Computed values

According to PBE0-1/3, SiSe$_2$ (P2$_1$/c) has a calculated min. direct gap of 4.536 eV. According to HSE06+D3(BJ), C$_6$HBr$_2$N$_3$O$_6$ (C2) (under an applied pressure of 4.5 GPa) has a calculated min. direct gap of 3.259 eV. According to PBE0, ordered GaAs$_{0.5}$Sb$_{0.5}$ (Aem2) has a calculated min. direct gap of 1.547 eV. Experiment gives GaAs0.5Sb0.5 (alloy, F-43m) a band gap of 0.81 eV. According to HSE06+D3, C$_7$H$_7$NO$_2$S$_4$ (P2$_1$/c) has a calculated min. direct gap of 2.258 eV and a directional harmonic mean hole mass ⟨1/m$_h$*⟩⁻¹ of 4.394 m0.